Calculated properties

According to ωB97M-V/SMD//B3LYP-D4 with 12 explicit outer waters and a learned potential's vibrations, the aqueous conversion of [FeF(OH)(H2O)4] (octahedral, quintet) to [FeF(OH)(H2O)3] (square pyramidal, quintet) (balanced by liquid water) (remark: not checked against measurements; unsure by about 10 kJ/mol) has a standard Gibbs free energy change at 25 °C of 21.0 kJ mol⁻¹.

According to PBE0-D3(BJ)/SMD//B3LYP-D4 with no outer waters, the aqueous conversion of [Mn(C6H5N3)(H2O)5]²⁺ (octahedral, sextet, ligand bound by 1 ring N, protonated at ring N) to [Mn(C6H5N3)(H2O)4]²⁺ (trigonal bipyramidal, sextet, ligand bound by 1 ring N, protonated at ring N) (balanced by liquid water; ligand, in any protonation state: benzotriazole) (remark: not checked against measurements) has a standard Gibbs free energy change at 25 °C of 13.5 kJ mol⁻¹.

According to PBE0-D3(BJ)/SMD//B3LYP-D4 with no outer waters, the aqueous conversion of [FeCl2(H2O)4] (octahedral, quintet) to [FeCl2(H2O)3] (trigonal bipyramidal, quintet) (balanced by liquid water) (remark: not checked against measurements) has a standard Gibbs free energy change at 25 °C of -13.4 kJ mol⁻¹.

According to PBE0-D3(BJ)/SMD//B3LYP-D4 with no outer waters, the aqueous conversion of [Zr(C4H3O6)(OH)(H2O)3] (pentagonal bipyramidal, singlet, ligand bound by 1 alcohol O and 2 carboxyl O, protonated at alcohol O) to [Zr(C4H4O6)(OH)2(H2O)2] (octahedral, singlet, ligand bound by 2 carboxyl O, protonated at alcohol O ×2) (balanced by liquid water; ligand, in any protonation state: L-tartrate) (remark: not checked against measurements) has a standard Gibbs free energy change at 25 °C of 7.1 kJ mol⁻¹.

According to ωB97M-V/SMD//B3LYP-D4 with no outer waters, the aqueous conversion of [VO(C3H2O4)(OH)(H2O)2] (distorted octahedral, singlet, ligand bound by 2 carboxyl O) to [VO2(C3H3O4)(H2O)] (trigonal bipyramidal, singlet, ligand bound by 2 carboxyl O, protonated at carboxyl O) (balanced by liquid water; ligand, in any protonation state: malonate) (remark: not checked against measurements) has a standard Gibbs free energy change at 25 °C of -2.2 kJ mol⁻¹.

According to PBE0-D3(BJ)/SMD//B3LYP-D4 with no outer waters, the aqueous conversion of [WO(OH)3(H2O)2] (distorted octahedral, doublet) to [WO(OH)3(H2O)] (trigonal bipyramidal, doublet) (balanced by liquid water) (remark: not checked against measurements) has a standard Gibbs free energy change at 25 °C of -13.0 kJ mol⁻¹.

According to LC-ωPBE-D3(BJ)/SMD//B3LYP-D4 with no outer waters, the aqueous conversion of [Ga(C2HO4)(H2O)5]²⁺ (octahedral, singlet, ligand bound by 1 carboxyl O, protonated at carboxyl O) to [Ga(C2HO4)(H2O)4]²⁺ (octahedral, singlet, ligand bound by 2 carboxyl O, protonated at carboxyl O) (balanced by liquid water; ligand, in any protonation state: oxalate) (remark: not checked against measurements) has a standard Gibbs free energy change at 25 °C of -3.3 kJ mol⁻¹.

At the PBE0-D3(BJ)/SMD//B3LYP-D4 with no outer waters level, the aqueous conversion of [CaF(H2O)7]⁺ (dodecahedral, singlet) to [CaF(H2O)6]⁺ (pentagonal bipyramidal, singlet) (balanced by liquid water) (remark: not checked against measurements) shows a standard Gibbs free energy change at 25 °C of -4.3 kJ mol⁻¹.

At the ωB97M-V/SMD//B3LYP-D4 with 12 explicit outer waters and a learned potential's vibrations level, the aqueous conversion of [Zn(NO3)(H2O)5]⁺ (octahedral, singlet, ligand bound by 1 O) to [Zn(NO3)(H2O)4]⁺ (trigonal bipyramidal, singlet, ligand bound by 1 O) (balanced by liquid water; ligand, in any protonation state: nitrate) (remark: not checked against measurements; unsure by about 10 kJ/mol) shows a standard Gibbs free energy change at 25 °C of 14.0 kJ mol⁻¹.

At the r2SCAN-D4/SMD//B3LYP-D4 with no outer waters level, the aqueous conversion of [Hf(C4H4O6)(H2O)6]²⁺ (square antiprismatic, singlet, ligand bound by 1 alcohol O and 1 carboxyl O, protonated at alcohol O and carboxyl O) to [Hf(C4H5O6)(OH)(H2O)6]²⁺ (dodecahedral, singlet, ligand bound by 1 carboxyl O, protonated at alcohol O ×2 and carboxyl O) (balanced by liquid water; ligand, in any protonation state: L-tartrate) (remark: not checked against measurements) shows a standard Gibbs free energy change at 25 °C of 16.7 kJ mol⁻¹.

According to LC-ωPBE-D3(BJ)/SMD//B3LYP-D4 with no outer waters, the aqueous conversion of [ReO3Cl(H2O)2] (distorted octahedral, singlet) to [ReO3Cl] (tetrahedral, singlet) (balanced by liquid water) (remark: not checked against measurements) has a standard Gibbs free energy change at 25 °C of -3.4 kJ mol⁻¹.

At the ωB97M-V/SMD//B3LYP-D4 with no outer waters level, the aqueous conversion of [Co(C6H5O7)(H2O)3]⁻ (octahedral, quartet, ligand bound by 1 alcohol OH and 2 carboxyl O, protonated at coordinated alcohol O) to [Co(C6H5O7)(H2O)2]⁻ (trigonal bipyramidal, quartet, ligand bound by 1 alcohol OH and 2 carboxyl O, protonated at coordinated alcohol O) (balanced by liquid water; ligand, in any protonation state: citrate) (remark: not checked against measurements) shows a standard Gibbs free energy change at 25 °C of 19.4 kJ mol⁻¹.

According to LC-ωPBE-D3(BJ)/SMD//B3LYP-D4 with no outer waters, the aqueous conversion of [Zn(CN)(H2O)5]⁺ (octahedral, singlet, ligand bound by 1 C) to [Zn(CN)(H2O)4]⁺ (trigonal bipyramidal, singlet, ligand bound by 1 C) (balanced by liquid water; ligand, in any protonation state: cyanide) (remark: not checked against measurements) has a standard Gibbs free energy change at 25 °C of -9.1 kJ mol⁻¹.

At the PBE0-D3(BJ)/SMD//B3LYP-D4 with no outer waters level, the aqueous conversion of [Ru(C4H5O6)(H2O)4]²⁺ (octahedral, doublet, ligand bound by 1 alcohol O and 1 carboxyl O, protonated at alcohol O and carboxyl O ×2) to [Ru(C4H5O6)(H2O)4]²⁺ (octahedral, doublet, ligand bound by 1 alcohol OH and 1 carboxyl O, protonated at alcohol O, carboxyl O and coordinated alcohol O) (ligand, in any protonation state: L-tartrate) (remark: not checked against measurements) shows a standard Gibbs free energy change at 25 °C of 6.4 kJ mol⁻¹.

At the r2SCAN-D4/SMD//B3LYP-D4 with no outer waters level, the aqueous conversion of [Fe(CN)2(H2O)4] (octahedral, quintet, ligand bound by 2 C) to [Fe(CN)2(H2O)3] (trigonal bipyramidal, quintet, ligand bound by 2 C) (balanced by liquid water; ligand, in any protonation state: cyanide) (remark: not checked against measurements) shows a standard Gibbs free energy change at 25 °C of -6.6 kJ mol⁻¹.

According to ωB97M-V/SMD//B3LYP-D4 with 12 explicit outer waters and a learned potential's vibrations, the aqueous conversion of [Zn(NH3)3(H2O)3]²⁺ (octahedral, singlet) to [Zn(NH3)3(H2O)2]²⁺ (trigonal bipyramidal, singlet) (balanced by liquid water) (remark: not checked against measurements; unsure by about 10 kJ/mol) has a standard Gibbs free energy change at 25 °C of 7.0 kJ mol⁻¹.

At the ωB97M-V/SMD//B3LYP-D4 with 12 explicit outer waters and a learned potential's vibrations level, the aqueous conversion of [Hg(C2H7NO)(H2O)3]²⁺ (square pyramidal, singlet, ligand bound by 1 alcohol OH and 1 amine N, protonated at coordinated alcohol O) to [Hg(C2H7NO)(H2O)4]²⁺ (square pyramidal, singlet, ligand bound by 1 amine N, protonated at alcohol O) (balanced by liquid water; ligand, in any protonation state: ethanolamine) (remark: not checked against measurements; unsure by about 10 kJ/mol) shows a standard Gibbs free energy change at 25 °C of 22.0 kJ mol⁻¹.

According to LC-ωPBE-D3(BJ)/SMD//B3LYP-D4 with no outer waters, the aqueous conversion of [Hf(HPO4)(OH)4(H2O)]²⁻ (octahedral, singlet, ligand bound by 1 phosphoryl O, protonated at phosphoryl O) to [Hf(H2PO4)(OH)5]²⁻ (octahedral, singlet, ligand bound by 1 phosphoryl O, protonated at phosphoryl O ×2) (balanced by liquid water; ligand, in any protonation state: phosphate) (remark: not checked against measurements) has a standard Gibbs free energy change at 25 °C of 8.4 kJ mol⁻¹.

At the LC-ωPBE-D3(BJ)/SMD//B3LYP-D4 with no outer waters level, the aqueous conversion of [In(C2H7O7P2)(H2O)4]²⁺ (octahedral, singlet, ligand bound by 2 phosphoryl O, protonated at alcohol O and phosphoryl O ×3) to [In(C2H7O7P2)(H2O)6]²⁺ (pentagonal bipyramidal, singlet, ligand bound by 1 phosphoryl O, protonated at alcohol O and phosphoryl O ×3) (balanced by liquid water; ligand, in any protonation state: 1-hydroxyethane-1,1-diphosphonate) (remark: not checked against measurements) shows a standard Gibbs free energy change at 25 °C of 43.8 kJ mol⁻¹.

According to r2SCAN-D4/SMD//B3LYP-D4 with no outer waters, the aqueous conversion of [Fe(C2H6O7P2)(OH)(H2O)3] (octahedral, sextet, ligand bound by 2 phosphoryl O, protonated at alcohol O and phosphoryl O ×2) to [Fe(C2H6O7P2)(OH)(H2O)2] (octahedral, sextet, ligand bound by 1 alcohol OH and 2 phosphoryl O, protonated at coordinated alcohol O and phosphoryl O ×2) (balanced by liquid water; ligand, in any protonation state: 1-hydroxyethane-1,1-diphosphonate) (remark: not checked against measurements) has a standard Gibbs free energy change at 25 °C of 4.6 kJ mol⁻¹.

According to ωB97M-V/SMD//B3LYP-D4 with no outer waters, the aqueous conversion of [ReOF5(H2O)] (pentagonal bipyramidal, singlet) to [ReOF5] (octahedral, singlet) (balanced by liquid water) (remark: not checked against measurements) has a standard Gibbs free energy change at 25 °C of -3.4 kJ mol⁻¹.

At the ωB97M-V/SMD//B3LYP-D4 with no outer waters level, the aqueous conversion of [Bi(NH2OH)(H2O)7]³⁺ (dodecahedral, singlet, ligand bound by 1 O on N, protonated at amine N) to [Bi(NH2OH)(H2O)8]³⁺ (tricapped trigonal prismatic, singlet, ligand bound by 1 amine N, protonated at O on N) (balanced by liquid water; ligand, in any protonation state: hydroxylamine) (remark: not checked against measurements) shows a standard Gibbs free energy change at 25 °C of 21.1 kJ mol⁻¹.

At the r2SCAN-D4/SMD//B3LYP-D4 with no outer waters level, the reaction [InCl2(H2O)4]⁺ (octahedral, singlet) → [InCl2(H2O)3]⁺ (trigonal bipyramidal, singlet) in water (balanced by liquid water) (remark: not checked against measurements) shows a standard Gibbs free energy change at 25 °C of 25.8 kJ mol⁻¹.

At the r2SCAN-D4/SMD//B3LYP-D4 with no outer waters level, the aqueous conversion of [NbO(OH)4(H2O)]⁻ (distorted octahedral, singlet) to [NbO(OH)4]⁻ (square pyramidal, singlet) (balanced by liquid water) (remark: not checked against measurements) shows a standard Gibbs free energy change at 25 °C of -3.4 kJ mol⁻¹.

According to r2SCAN-D4/SMD//B3LYP-D4 with no outer waters, the aqueous conversion of [Zn(HCO3)(OH)(H2O)3] (trigonal bipyramidal, singlet, ligand bound by 1 O, protonated at O) to [Zn(CO3)(H2O)3] (trigonal bipyramidal, singlet, ligand bound by 2 O) (balanced by liquid water; ligand, in any protonation state: carbonate) (remark: not checked against measurements) has a standard Gibbs free energy change at 25 °C of 6.0 kJ mol⁻¹.

According to ωB97M-V/SMD//B3LYP-D4 with no outer waters, the aqueous conversion of [Ce(OH)2(H2O)5]⁺ (distorted capped trigonal prismatic, doublet) to [Ce(OH)2(H2O)3]⁺ (square pyramidal, doublet) (balanced by liquid water) (remark: not checked against measurements) has a standard Gibbs free energy change at 25 °C of 2.0 kJ mol⁻¹.

According to PBE0-D3(BJ)/SMD//B3LYP-D4 with no outer waters, the aqueous conversion of [Sn(C2H4NO2)(OH)3(H2O)] (distorted octahedral, singlet, ligand bound by 1 amine N and 1 carboxyl O) to [Sn(C2H4NO2)(OH)3] (trigonal bipyramidal, singlet, ligand bound by 1 amine N and 1 carboxyl O) (balanced by liquid water; ligand, in any protonation state: glycinate) (remark: not checked against measurements) has a standard Gibbs free energy change at 25 °C of 14.1 kJ mol⁻¹.

According to PBE0-D3(BJ)/SMD//B3LYP-D4 with no outer waters, the aqueous conversion of [Ti(C2H3O3)(OH)3(H2O)] (distorted octahedral, singlet, ligand bound by 1 alcohol OH and 1 carboxyl O, protonated at coordinated alcohol O) to [Ti(C2H2O3)(OH)2(H2O)2] (octahedral, singlet, ligand bound by 1 alcohol O and 1 carboxyl O) (balanced by liquid water; ligand, in any protonation state: glycolate) (remark: not checked against measurements) has a standard Gibbs free energy change at 25 °C of -7.1 kJ mol⁻¹.

At the ωB97M-V/SMD//B3LYP-D4 with no outer waters level, the aqueous conversion of [Fe(C5H9NO2)(OH)(H2O)4]²⁺ (octahedral, sextet, ligand bound by 1 carboxyl O, protonated at amine N) to [Fe(C5H9NO2)(OH)(H2O)3]²⁺ (octahedral, sextet, ligand bound by 2 carboxyl O, protonated at amine N) (balanced by liquid water; ligand, in any protonation state: L-prolinate) (remark: not checked against measurements) shows a standard Gibbs free energy change at 25 °C of 14.4 kJ mol⁻¹.

At the LC-ωPBE-D3(BJ)/SMD//B3LYP-D4 with no outer waters level, the aqueous conversion of [In(C5H7NO4)(H2O)3]⁺ (distorted octahedral, singlet, ligand bound by 1 amine N and 2 carboxyl O) to [In(C5H7NO4)(H2O)4]⁺ (pentagonal bipyramidal, singlet, ligand bound by 1 amine N and 2 carboxyl O) (balanced by liquid water; ligand, in any protonation state: L-glutamate) (remark: not checked against measurements) shows a standard Gibbs free energy change at 25 °C of 31.3 kJ mol⁻¹.

According to ωB97M-V/SMD//B3LYP-D4 with 12 explicit outer waters and a learned potential's vibrations, the aqueous conversion of [Ga(C2H7NO)(H2O)4]³⁺ (octahedral, singlet, ligand bound by 1 alcohol OH and 1 amine N, protonated at coordinated alcohol O) to [Ga(C2H8NO)(OH)(H2O)4]³⁺ (octahedral, singlet, ligand bound by 1 alcohol OH, protonated at amine N and coordinated alcohol O) (balanced by liquid water; ligand, in any protonation state: ethanolamine) (remark: not checked against measurements; unsure by about 10 kJ/mol) has a standard Gibbs free energy change at 25 °C of 24.0 kJ mol⁻¹.

At the ωB97M-V/SMD//B3LYP-D4 with no outer waters level, the aqueous conversion of [Hf(HO2)(OH)3(H2O)2] (distorted pentagonal bipyramidal, singlet, ligand bound by 1 O and 1 OH, protonated at coordinated O) to [Hf(O2)(OH)2(H2O)3] (pentagonal bipyramidal, singlet, ligand bound by 2 O) (balanced by liquid water; ligand, in any protonation state: peroxide) (remark: not checked against measurements) shows a standard Gibbs free energy change at 25 °C of -3.5 kJ mol⁻¹.